When Hf_In (10-fold site) in tetragonal InTe (1 of 16 replaced) is calculated with r²SCAN (remark: doubtful: the cell's symmetry or starting geometry may have kept it from a lower structure), the average distance from the dopant site to its 10 nearest neighbors is 3.323 Å and the relative change in mean atomic volume is -5.436 %.
When Se_Mo in β-MoSi₂ (1 of 9 replaced) is calculated with r²SCAN (remark: doubtful: the result may have an error that comes from the set-up or the analysis), the average distance from the dopant site to its 10 nearest neighbors is 2.682 Å.